First-principles data

We ran r2SCAN+rVV10 on an I atom (bonded to H) of gaseous hydrogen iodide (HI) (gas phase, single molecule) and found that its bond length I-H is 1.61 Å. We ran r2SCAN+rVV10 on an I atom (bonded to H, and to Ir of the surface; donating an H bond to O) of intact adsorbed HI on Ir(111), with a quarter layer of O in fcc hollows (2×2) (coverage 0.98 per nm²) (remark: at best metastable, as a reacted form is lower) and found that its bond length I-H is 1.64 Å, its bond length I-Ir (to the surface) is 2.68 Å, its hydrogen-bond length from H to its acceptor (donated to O) is 2.25 Å and its height above the adsorbate-free surface's top heavy atom is 1.5 Å.